When substitutional F on the Se sublattice next to an adjacent V_Se in the same Se sublayer of unsupported monolayer 2H-WSe2 is calculated with r2SCAN+rVV10 (remark: the same atoms are lower as another defect; a lower bound, as the guest's own compounds aren't counted; not checked against measurements), the E_form of the neutral defect, W-rich, F reference: F2 gas is 0.54 eV and the E_form of the neutral defect, Se-rich, F reference: F2 gas is 2.16 eV.
We ran r2SCAN-D4/SMD//B3LYP-D4 on the reaction of [B(OH)3-OH]⁻ with HF in water that breaks the B-O bond of the anion (3 extra explicit H2O, [etchant] = 1 M, dissociative mechanism) (remark: this method missed its lab check; the change with temperature is unreliable) and found that its log10 of the per-bond transition state theory rate in s⁻¹ at 80 °C in 1 M etchant is 8.4.
When the band of the O-H stretch of OH bonded to three In (3 modes per cell) on (111)-oriented bixbyite In2O3 with a hydroxylated surface (bridging OH: 3.4 nm⁻²) (simulation cell of 1.8 nm²) is calculated with DFT (PBEsol) (remark: not checked against measurements), the integrated IR absorption intensity per cell, polarised along the surface normal is 48 km/mol.
We ran binary-encounter-Bethe (BEB) theory on Hartree-Fock orbitals with an ωB97M-V threshold on gaseous Zn(SH) (name: (sulfanyl)zinc) (remark: not checked against measurements) and found that its total ionisation cross section σ_ion for 10 eV electrons is 0.340 Å², its total ionisation cross section σ_ion for 12 eV electrons is 1.09 Å², its total ionisation cross section σ_ion for 15 eV electrons is 2.35 Å², its total ionisation cross section σ_ion for 20 eV electrons is 4.09 Å², its total ionisation cross section σ_ion for 30 eV electrons is 6.06 Å² and its total ionisation cross section σ_ion for 50 eV electrons is 7.35 Å².
We ran PW6B95-D3(BJ)//ωB97X-D3(BJ) on the gas-phase ligand exchange SnCl4 + BH3 → SnHCl3 + BH2Cl (remark: not checked against measurements) and found that its 298 K reaction enthalpy is -32.3 kJ/mol.
When the band of the antisymmetric C-H stretch of CH3 bonded to C (2 modes per cell) at the reacting site after the step Si-H* + Si(nPr)Cl3 → Si-Si(nPr)Cl2* + HCl on hydrogen-terminated silicon (100)-(2×1) with one hydrogen atom at each end of every dimer (simulation cell of 1.2 nm²) is calculated with DFT (PBEsol) (remark: not checked against measurements; the product may have lower forms), the integrated IR absorption intensity per cell, polarised along the surface normal is 14 km/mol.
We ran DFT (PBEsol) on As incorporated on the Si sublattice where C54-type TiSi2(001) coherently joins O-terminated low-quartz SiO2(0001) (one solute per 0.59 nm² of interface, 1:1 surface-cell match, rotation angle 0.1°, SiO2 under -2.9% and -3.4% in-plane strain, a shortest, c longest) (remark: not checked against measurements; an idealized interface, with no sites tried inside the SiO2) and found that its lowest segregation energy, referenced to a substitutional site in bulk TiSi2 (negative values favour segregation) is -0.44 eV.
We ran scalar-relativistic LDA on an isolated La⁰–Hf⁰ atom pair (zero of energy at infinitely separated atoms, lowest electronic state obtained) (remark: not checked against measurements; lacks spin-orbit coupling, which matters here) and found that its energy relative to the separated atoms at R = 1.8 Å is 5.031 eV, its energy relative to the separated atoms at R = 2 Å is -0.771 eV, its energy relative to the separated atoms at R = 2.2 Å is -3.172 eV and its energy relative to the separated atoms at R = 2.4 Å is -3.849 eV.
When F out-diffusion at Si-terminated CoSi2(111) (F areal density 2.0 nm⁻², from the energetically preferred site 2.58–5.16 Å below the surface to that in the top 2.58 Å) is calculated with r2SCAN+rVV10 + harmonic transition-state theory on rescaled rev-vdW-DF2 geometries and vibrations (remark: not checked against measurements; the thin clean slab is slightly more stable with its upper planes slid), the base-10 logarithm of the rate constant in s⁻¹ at 200 °C is 7.4, the base-10 logarithm of the rate constant in s⁻¹ at 300 °C is 8.4 and the base-10 logarithm of the rate constant in s⁻¹ at 400 °C is 9.0.
When an adlayer of MoCp on Si-terminated Mo3Si(110) (A = 1.35 nm²) is calculated with rev-vdW-DF2, the work function Φ at 0.7 nm⁻² is 4.20 eV, the average QTAIM (Bader) charge per adsorbate at 0.7 nm⁻² is 0.31 e, the work function Φ at 1.5 nm⁻² is 3.92 eV, the average QTAIM (Bader) charge per adsorbate at 1.5 nm⁻² is 0.26 e, the work function Φ at 2.2 nm⁻² is 3.79 eV and the average QTAIM (Bader) charge per adsorbate at 2.2 nm⁻² is 0.21 e.
When an isolated Cs⁰–Ta⁰ atom pair (head-on approach along the lowest potential curve found, at the stated c.m. energy) is calculated with scalar-relativistic LDA (remark: not checked against measurements; lacks spin-orbit coupling, which matters here), the r_min(E = 1 eV) is 2.223 Å, the r_min(E = 3 eV) is 2.066 Å, the r_min(E = 10 eV) is 1.828 Å, the r_min(E = 30 eV) is 1.574 Å and the r_min(E = 100 eV) is 1.276 Å.
We ran rev-vdW-DF2 with HSE06 band edges on tantalum incorporated on the hafnium sublattice in orthorhombic HfO2 (space group Pca2_1) (atoms exchanged with reservoirs of the pure elements) (remark: not checked against measurements) and found that its formation energy for EF in the middle of the band gap is 1.81 eV and its equilibrium charge state for a mid-gap Fermi level is 1 e.
When an isolated pair of neutral Mg and Sn atoms (lowest electronic state found, relative to the separate atoms) is calculated with scalar-relativistic Hartree-Fock (remark: not checked against measurements), the energy relative to the separated atoms at R = 0.2 Å is 10723.2 eV, the energy relative to the separated atoms at R = 0.25 Å is 6603.0 eV, the energy relative to the separated atoms at R = 0.3 Å is 4379.7 eV, the energy relative to the separated atoms at R = 0.35 Å is 3056.9 eV, the energy relative to the separated atoms at R = 0.4 Å is 2172.0 eV and the energy relative to the separated atoms at R = 0.45 Å is 1563.0 eV.
We ran r2SCAN+rVV10//rev-vdW-DF2 on Ru(C2H5)F4(a) → RuF4(a) + C2H5(a) on the ruthenium (0001) surface (remark: the same calculation in rev-vdW-DF2 missed its lab check; the saddle has no imaginary mode on a rigid slab; further bonds break past the saddle) and found that its Ea from the adsorbed reactant is 0.37 eV.
We ran r2SCAN+rVV10//rev-vdW-DF2 on the reaction Ni(dmap)2(g) + SiH3N(CH3)2(g) → NiSi(s) + 2 CH3N(CH3)CH2C(CH3)O(g) + CH3NCH2(g) + 3 H2(g) (dmap: 1-dimethylamino-2-propoxide) (remark: this method missed its lab check, putting depositions too far uphill) and found that its E_elec(products) − E_elec(reactants) is 1.88 eV, its Gibbs free energy of reaction at 200 °C and 1 bar partial pressure of each gas is -1.72 eV, its Gibbs free energy of reaction at 300 °C and 1 bar partial pressure of each gas is -2.35 eV and its Gibbs free energy of reaction at 400 °C and 1 bar partial pressure of each gas is -2.99 eV.
When a Ga atom (bonded to 4 O; 3.71 Å from the defect) at interstitial H (charge +1; as a hydroxyl; nearest metals Zn at 2.6 Å, In at 2.7 Å, In at 2.8 Å, Ga at 3.2 Å and Ga at 3.2 Å) in a-InGaZnO4 (low density, 5.53 g/cc) is calculated with HSE06 on r2SCAN geometries (remark: such values missed their lab check; a learned potential made the glass; includes a lasting rearrangement of the glass), the ⁷¹Ga quadrupole coupling constant (C_Q) is 15.5 MHz.